At the DFT-r2SCAN level, cleavage along a (100) plane doped with Nb at Ti sites in titanium nitride (TiN) in Fm$\bar{3}$m (2.79 Nb per nm² or 1 per 4 primitive cells of the plane, neutral cell, cut between atomic planes 2.12 Å apart, with Ti and N outermost on both sides, with Nb in the crystal before cleaving) shows a Bader charge of Nb of 1.84 e, a shortest Nb-N distance of 2.167 Å and an expansion normal to the sheet of 0.07 Å.

At the PBEsol on HSE06 geometries level, an N dangling bond (backed by two Si and one Al) with Se in place of the N (charge +2; 1.4 Å into the amorphous Si3N4 from the interface at the metal face (0001) of Al0.25Ga0.75N; nearest its centre are Se at 0.0 Å, Si at 2.3 Å and Si at 2.3 Å) in a stack of Si3N4 on the polar faces of Al0.25Ga0.75N (remark: atoms' shifts narrowly missed their lab check; one small model of the interface; includes a wider rearrangement of the stack; its carriers may lie in a trap of the stack's own; a bond of the stack has broken) shows an initial-state Si 2p binding-energy shift caused by the defect (mean over 2 atoms 2.3 Å from the defect's centre) of 0.53 eV, an initial-state Al 2p binding-energy shift caused by the defect (one atom 2.4 Å from the defect's centre) of 0.50 eV, an initial-state N 1s binding-energy shift caused by the defect (one atom 2.9 Å from the defect's centre) of 0.50 eV, an initial-state N 1s binding-energy shift caused by the defect (one atom 3.0 Å from the defect's centre) of 0.64 eV, an initial-state N 1s binding-energy shift caused by the defect (mean over 2 atoms 3.1 Å from the defect's centre) of 0.69 eV and an initial-state N 1s binding-energy shift caused by the defect (one atom 3.2 Å from the defect's centre, the lower in value of 2 sorts there) of 0.61 eV.

According to PBEsol on HSE06 geometries, a lithium–tin defect pair ($\mathrm{Li_{Zn}}$–$\mathrm{Sn_{Ga}}$) in indium gallium zinc oxide (InGaZnO$_{4}$) in P2/m (Ga and Zn ordered in rows, charge +1, spin 1/2, about C1 symmetry, nucleus: In with 6 O at 2.15 to 2.24 Å, 4.61 Å from the atom with the most spin) has a quadrupole coupling eQVzz/h of ¹¹⁵In of 192 MHz and a net spin on the atom (in its Voronoi cell) of 0.000 electrons.

At the r2SCAN+rVV10 level, ZrCl4 adsorbed on 4H-SiC(000-1), with one H on each top C atom (coverage 1.02 per nm², intact) shows a deformation energy of the surface of 0.00 eV, a deformation energy of the adsorbate of 0.00 eV, an interaction energy of the deformed adsorbate and surface of -0.39 eV, a nonlocal dispersion term of the adsorption energy of -0.31 eV, a zero-point energy change on adsorption of 0.01 eV and a highest harmonic wavenumber of the adsorbate of 425 cm-1.

According to DFT-r2SCAN, a Ga atom (bonded to 4 O; 3.13 Å from the defect) at interstitial H (charge -1; as H on metal; nearest metals Zn at 1.6 Å, Zn at 1.7 Å, Ga at 3.0 Å, Ga at 3.1 Å and Zn at 3.6 Å) in amorphous indium gallium zinc oxide with an atomic ratio of In:Ga:Zn = 1:1:4 (remark: not checked against measurements; a learned potential made the glass; usually not the lowest form at this charge; without the cell's charged background, about 0.2 eV higher per unit of positive charge; with the core hole its sign may differ) has an initial-state Ga 1s binding-energy shift (relative to its element's mean in the defect-free film) of 0.19 eV and an initial-state Ga 1s binding-energy shift (relative to the same atom without the defect) of 0.14 eV.

At the DFT-HSE06 level, a boron–calcium defect pair ($\mathrm{B_{Al}}$–$\mathrm{Ca_{Al}}$) in 2H-AlN (charge 0, spin 1/2, about Cs symmetry, nucleus: N with 4 Al at 1.87 to 1.89 Å, 2.9 Å from the atom with the most spin, mean of 2 alike) shows a principal ¹⁴N hyperfine value (smallest in size) of 1.22 MHz, a principal ¹⁴N hyperfine value (middle in size) of 1.23 MHz, a principal ¹⁴N hyperfine value (largest in size) of 8.62 MHz and a core-polarization part of the isotropic ¹⁴N hyperfine coupling of -2.29 MHz.

According to PBEsol ΔSCF on r2SCAN+rVV10 geometries, an S atom (in F3S, which has no bond to the surface; bonded to 3 F) of reacted SF6 (split into F3S (with no bond to the surface), 2 × F (on In) and F (on P)) on bare InP(110) (coverage 0.68 per nm²) (remark: not checked against measurements; other products may be lower; less sure, as electrons probably drifted into a level that the hole pulls down; a charge-transfer final state, so the main line may lie higher) has a core-level S 2p3/2 binding-energy shift (relative to S bonded to 6 F in gaseous SF6) of -5.47 eV.

According to r2SCAN+rVV10, bis(ethylcyclopentadienyl)ruthenium(II) on the clean Rh(111) surface (coverage 1.01 per nm², intact) (remark: partly dissociated, with a bond stretched by over 18%) has a deformation energy of the surface of 0.40 eV, a deformation energy of the adsorbate of 6.04 eV and an interaction energy of the deformed adsorbate and surface of -9.08 eV.

According to LAK on r2SCAN geometries, an In atom (bonded to 5 O; 2.44 Å from the defect) at interstitial H (charge +1; as a hydroxyl; nearest metals In at 2.4 Å, In at 2.6 Å, Zn at 2.8 Å, In at 2.8 Å and In at 2.8 Å) in amorphous In-Zn oxide (In:Zn = 5:1) (remark: such values missed their lab check, which had only other elements; a learned potential made the glass) has a quadrupole coupling C_Q of ¹¹⁵In of 196 MHz.

According to ωB97M-V/SMD//B3LYP-D4, the Si-Si bond of SiH(OH)-Si on an edge of an H-terminated ten-atom silicon cluster (a (100) surface model), oxidized by peroxyacetic acid in the presence of HF in water (3 further explicit waters, etchant at 1 mol/L, its parts already together, multistep oxidation) (remark: this method missed its lab check) has a Gibbs energy of the reactant complex relative to the separated reactants (25 °C) of 20.9 kJ/mol, a Gibbs energy of the first transition state relative to the separated reactants (Si-O forms and H transfer, 25 °C) of 67.8 kJ/mol, a Gibbs energy of the intermediate relative to the separated reactants (adduct, 25 °C) of 61.5 kJ/mol, a Gibbs energy of the second transition state relative to the separated reactants (Si-O forms, Si-Si breaks and O-O breaks, 25 °C) of 72.4 kJ/mol and a Gibbs energy of the product complex relative to the separated reactants (25 °C) of -485.9 kJ/mol.

According to DFT-r2SCAN, an O atom (bonded to 1 Ga and 3 Zn; 3.07 Å from the defect) at interstitial H (charge -1; as H on metal; nearest metals Zn at 1.6 Å, Ga at 1.7 Å, Ga at 3.0 Å, Ga at 3.1 Å and Ga at 3.6 Å) in amorphous gallium zinc oxide with an atomic Ga:Zn ratio of 5:1 (remark: such values missed their lab check; a learned potential made the glass; usually not the lowest form at this charge) has a quadrupole coupling C_Q of ¹⁷O of -3.99 MHz and a field-gradient asymmetry η of 0.70.

At the harmonic transition-state theory on r2SCAN+rVV10//rev-vdW-DF2 level, the reaction CH2CHCH2* → CH2CHCH* + H* on Al-terminated NiAl(100) (remark: the same calculation in rev-vdW-DF2 missed its lab check on barriers) shows a log10 of the forward rate constant in s⁻¹ (200 °C) of 1.0, a log10 of the forward rate constant in s⁻¹ (300 °C) of 3.2, a log10 of the forward rate constant in s⁻¹ (400 °C) of 4.8 and a log10 of the backward rate constant in s⁻¹ (300 °C, per site at unit coverages) of 2.5.

At the r2SCAN ΔSCF on r2SCAN+rVV10 geometries level, a surface N atom (bonded to 3 H and Si; donating an H bond to F, donating an H bond to N; level with the adsorbate-free surface's top heavy atom) beside intact adsorbed WF6 on β-Si3N4(10-10) with 4.5 NH2 and 4.5 NH per nm² (coverage 0.76 per nm²) (remark: its lab check passed, but had no case like this; a bond of the surface opens) shows a core-level N 1s binding energy (from the vacuum level of the adsorbate-free surface, calibrated to one measured line) of 404.66 eV, a core-level N 1s binding-energy shift (relative to the substrate's own line) of 3.31 eV, an initial-state part of the N 1s shift (relative to the substrate's own line) of 2.23 eV and a final-state (screening) part of the N 1s shift (relative to the substrate's own line) of 1.08 eV.

According to HSE06 on r2SCAN geometries, an O atom (bonded to 4 In; 3.62 Å from the defect) at interstitial H (charge +1; as a hydroxyl; nearest metals In at 2.4 Å, In at 2.6 Å, In at 2.7 Å, In at 2.9 Å and In at 3.0 Å) in In$_{2}$O$_{3}$ (amorphous) (remark: such values missed their lab check; a learned potential made the glass) has a quadrupole coupling C_Q of ¹⁷O of 2.81 MHz.

According to LAK on r2SCAN geometries, a Zn atom (bonded to 4 O; 2.78 Å from the defect) at an O vacancy (charge +2; the missing O was bonded to 2 In and 2 Zn; nearest metals In at 2.1 Å, Zn at 2.4 Å, In at 2.6 Å, Zn at 2.8 Å and Zn at 2.8 Å) in amorphous indium gallium zinc oxide with an atomic ratio of In:Ga:Zn = 5:1:3 (remark: such values missed their lab check; a learned potential made the glass; includes a lasting rearrangement of the glass) has a quadrupole coupling C_Q of ⁶⁷Zn of 28.9 MHz.

According to BEEF-vdW on rev-vdW-DF2 geometries, an ordered monolayer of the sulfonic acid C6H6O3S (R-SO3H → RSO3* + H*, R = phenyl, H* on a surface anion) on bare tetragonal SrTiO3(001), TiO2-ended (3.3 molecules per nm², 1 per cell) (remark: this kind of calculation missed its lab check; such changes were mostly too negative) has a change in work function on coating (the step in the vacuum level, with no band bending) of -0.97 eV.

According to PBEsol ΔSCF on r2SCAN+rVV10 geometries, an Al atom (bonded to 2 C and Cl, and to O of the surface) of intact adsorbed AlEt2Cl on silanol-terminated SiO$_{2}$ (α-cristobalite, (101) face) with 4.9 single ≡Si–OH sites per nm² (coverage 0.61 per nm²) (remark: not checked against measurements) has a core-level Al 2p3/2 binding-energy shift (relative to Al bonded to 2 C and Cl in gaseous AlEt2Cl) of -1.16 eV.

At the PBEsol on r2SCAN geometries level, phosphorus in place of an tungsten atom in amorphous Ru$_{46}$W$_{28}$N$_{26}$ (mean over sites) (remark: not checked against measurements; a learned potential made the glass; only 2 sites gave a value; sites were chosen for an easy hop of the host's atom) shows a barrier to hop into a neighbouring W vacancy of 1.57 eV.

At the optB88-vdW//rev-vdW-DF2 level, the reaction AlH3(N(CH3)3)* → AlH2(N(CH3)3)* + H* on Al-terminated Al3Ta(110) precovered with 8.6 CH3O per nm² (1.4 nm² cell) (remark: the same calculation in rev-vdW-DF2 missed its lab check on clean surfaces' barriers; an adsorbed state may be short-lived; it may split as it lands; the layer has a lower arrangement that the search missed; the surface itself rearranges; the layer rearranges into a higher form than its reference, and a lower one may exist; only an estimate, as no saddle converged) shows an activation barrier from the adsorbed reactant of 0.41 eV.

According to HISS, Cu on Al's site in alpha-Al2O3 in R-3c (net spin 2 μB at charge 0 and 1 μB at charge -1) (remark: this method missed its lab check) has a transition level above valence band (0/-1) of 2.80 eV and a transition level below conduction band (0/-1) of 6.64 eV.

According to optB88-vdW on rev-vdW-DF2 geometries, an ordered monolayer of the carboxylic acid C12H24O2 (R-COOH → RCOO* + H*, R = undecyl, H* on a surface anion) on bare rutile SnO$_{2}$(110) (3.11 molecules per nm², 2 per cell) (remark: this kind of calculation missed its lab check; sensitive to the slab's thickness; such changes were mostly too negative) has a change in work function on coating (the step in the vacuum level, with no band bending) of -1.74 eV.

At the collision-limit rate theory on r2SCAN-D4//ωB97X-D3(BJ) level, the gas-phase formation of In(NH$_{2}$)$_{3}$ and HCl from In(NH$_{2}$)$_{2}$Cl and NH$_{3}$ by protonolysis (remark: the same calculation in ωB97M-V missed its lab check on rates; no saddle was found, and the real rate may be far lower) shows a log10 of an upper bound on the rate constant in cm³ molecule⁻¹ s⁻¹ (100 °C, high-pressure limit) of -26.1, a log10 of an upper bound on the rate constant in cm³ molecule⁻¹ s⁻¹ (200 °C, high-pressure limit) of -22.6, a log10 of an upper bound on the rate constant in cm³ molecule⁻¹ s⁻¹ (300 °C, high-pressure limit) of -20.2 and a log10 of an upper bound on the rate constant in cm³ molecule⁻¹ s⁻¹ (400 °C, high-pressure limit) of -18.5.

At the rev-vdW-DF2 level, the surface reaction Ta(CH$_{3}$O)$_{4}$(NH$_{3}$)(a) → Ta(CH$_{3}$O)$_{4}$(NH$_{2}$)(a) + H(a) on the N termination of ε-TaN(10$\bar{1}$1) (remark: this method missed its lab check) shows an activation barrier from the adsorbed reactant of 0.98 eV.

At the r2SCAN+rVV10 level, a Si atom (in Cl3Si; bonded to 3 Cl, and to Ge of the surface; one of 2 alike) of the adsorbed product of the step Si2Cl6 → SiCl3* + SiCl3* (SiCl3 = trichlorosilyl) on bare Ge(100), with buckled dimers (p(2×2)) (coverage 0.78 per nm²) (remark: the product may have lower forms) shows a shortest bond length Si-Cl of 2.04 Å, a longest bond length Si-Cl of 2.06 Å, a bond length Si-Ge (to the surface) of 2.37 Å and a height above the adsorbate-free surface's top heavy atom of 1.8 Å.